Computed values

tetragonal Au3Ag12In (P4/mmm), neutral Au vacancy defect (v_Au) (site 1 of 2), 32-atom cell by r²SCAN -> mean outward NN displacement Δr around the defect -0.029 angstrom, maximum change in position of a host atom 0.058 angstrom
monoclinic Mg2Ga2Al3(100) (C2/m), 9.4 Å film by GGA-PBEsol -> density of states N(E) averaged over approximately EF ± 0.2 eV 0.298 states/eV per atom
Mg2MnPd3 (P-3m1), neutral Mg-on-Mn antisite, 36-atom cell by GGA-PBEsol (remark: not the ground state) -> density of states N(E) averaged over approximately EF ± 0.4 eV 0.443 states/eV per atom, spin polarisation near the Fermi level -19.67 %, net μ_spin per cell 21.72 μ_B, max. atomic spin moment ms 3.942 μ_B
tetragonal V5Cr3(110) (P4/mmm), 4.1 Å film by HSE -> theoretical band gap 0.00 eV